Bi2La3Se(10-10) slab in P-3m1, No. 164, 7.8 Å film; GGA-PBEsol; work function Φ: 3.0 eV
AlNiP(110) slab in F-43m, No. 216, 11.5 Å film; HSE06; work function Φ: 4.3 eV
WAl, (001) film, about 11 Å thick; GGA-PBEsol; work function Φ: 4.1 eV
Mo2Ti, (110) surface slab, about 11 Å thick; r²SCAN; work function Φ: 4.5 eV
AlZn4Cu4(100) slab in I4/mmm, No. 139, 7.8 Å film; MS-PBEl; work function Φ: 4.1 eV
CuAuSi(110) slab in F-43m, No. 216, 6.1 Å film; vdW-DF3-opt1; work function Φ: 4.9 eV
ZrTiSn in I4/mmm, (100) surface, 7.9 Å film; r²SCAN (remark: doubtful); work function Φ: 4.1 eV
SnInMg2Sr(100) slab in I4mm, No. 107, 9.3 Å film; r²SCAN (remark: doubtful: the k-mesh, or the interpolation on it, may be too coarse); work function Φ: 3.5 eV